* La₆Pt₂AuN (P2₁/c), Au-197 Mossbauer data: DFT (r2SCAN) electric quadrupole splitting at the gold nucleus -1.59 mm/s, gold electric field gradient (Vzz) -14.0 ×10²¹ V/m², electric field gradient asymmetry η at the gold nucleus 0.65
* MgMn₃Rh₄ (Pmmm): r2SCAN + SOC magnetocrystalline anisotropy constant 0.70 MJ/m³, MCA energy 0.16 meV per magnetic atom
* Sc₂Rh₅Ir (Pbam), Ir-193 Mossbauer data: DFT (r2SCAN) electric quadrupole splitting at the iridium nucleus -1.68 mm/s, iridium electric field gradient (Vzz) -10.9 ×10²¹ V/m², electric field gradient asymmetry η at the iridium nucleus 0.06
* I-42d CuGaS2(110) on P-4m2 Si3Ge(112) [diamond structure (110)]: r2SCAN+rVV10 (remark: not checked against measurements) Ec(CuGaS₂) - Ec(Si₃Ge) 0.42 eV